Compound & Case & Method & Remark & Most stable charge state over the full E$_{F}$ range of the a-InGaZnO$_{4}$ bandgap [e] \\
\hline
Ge on Al's site near the interface of amorphous Al2O3 on amorphous InGaZnO4 & 0.5 Å into the amorphous Al2O3 from interface 2, at a site bonded to 4 O & TASK & one site in one model; shallow levels aren't counted & 1 \\